Simulation summary

NiGeO<sub>3</sub>(22-1) surface [C2/c]
functional: r2SCAN+U
specific surface energy: 1.09 J/m2

Rb3K3BaHfNb6O21 [R3]
functional: r2SCAN meta-GGA
electronic dielectric constant: 4.89
frequency of the softest optical mode at the Brillouin-zone center: 106 cm^-1
highest zone-centre phonon wavenumber with the longitudinal-optical (LO) correction: 844 cm^-1
average frequency of the IR-active modes: 202 cm^-1

Ca<sub>6</sub>MgNiPt [Immm]
functional: r2SCAN meta-GGA
elastic shear modulus: 16 GPa
E: 42 GPa

SiB4O8 [P4322]
functional: r2SCAN meta-GGA
ion-clamped dielectric constant (r²SCAN): 1.92

SbAsSe3 [R3m]
functional: r2SCAN+rVV10
average volume per atom: 25.1 Å³ per atom

ZnAl<sub>3</sub>GeN<sub>5</sub> [P1]
functional: r2SCAN meta-GGA
remark: without LO-TO splitting
highest-frequency Γ mode without LO–TO splitting: 819 cm^-1

K<sub>2</sub>HfReO<sub>6</sub>(10-10) surface [P-6m2]
functional: r2SCAN+rVV10
remark: may be polar
specific surface energy: 0.82 J/m2

spinel nickel germanate, temperature: 300
functional: r2SCAN+U+rVV10
four-phonon scattering fraction for heat-carrying modes at 300 K from the Boltzmann transport equation with r2SCAN+U: 2.8 %
mean free path at which the normalized cumulative κ<sub>ph</sub> reaches 0.5 at 300 K in r²SCAN+U BTE calculations: 187.4 nm

zinc-blende MgSe [F-43m]
functional: r2SCAN+rVV10
magnetization M: 0.00 μB per atom

Li<sub>2</sub>PdAu [P4/mmm]
functional: r2SCAN meta-GGA
magnetization M: 0.00 μB per atom

ordered Ga<sub>0.2</sub>Al<sub>0.8</sub>P [Cmc2<sub>1</sub>]
functional: DD-r2SCANH with spin-orbit coupling
calculated band-gap energy: 2.76 eV

Zn<sub>4</sub>ZrTi<sub>3</sub>N<sub>8</sub> [P3m1]
functional: r2SCANh
remark: without LO-TO splitting
highest-frequency Γ mode without LO–TO splitting: 722 cm^-1